{"compound": "clean Si(001)-(2×1)", "system": "reaction BH3(g) → BH2* + H* (dissociative adsorption) at the two atoms of one dimer (bare Si and bare Si), lateral cell area of 2.36 nm²", "method": "HSE06-D3(BJ)//r2SCAN+rVV10", "remark": "not checked against measurements", "adsorption energy before reaction (negative if bound) [eV]": -2.14, "reaction energy (from the separated reactants to the product) [eV]": -2.07}
{"compound": "Si(001)-(2×1):Cl", "system": "reaction SiH4(g) + Cl* → SiH3* + HCl(g) (exchange with a surface group; the two bonds swap partners) at a surface Ge atom next to Ge, lateral cell area of 2.36 nm²", "method": "HSE06-D3(BJ)//r2SCAN+rVV10", "remark": "not checked against measurements", "adsorption energy before reaction (negative if bound) [eV]": -0.18}
{"compound": "hydroxylated α-cristobalite SiO₂(101) with 4.9 single silanols per nm²", "system": "etch step (*CH2)(*O)2SiF + H(g) → (*O)2SiF• + *CH3 (H• breaking the Si-C back bond, from the C side; CH2 in place of one of the site's O neighbours), A = 1.63 nm² per surface cell", "method": "rev-vdW-DF2//r2SCAN+rVV10", "remark": "not checked against measurements", "adsorption energy before reaction (negative if bound) [eV]": -0.06}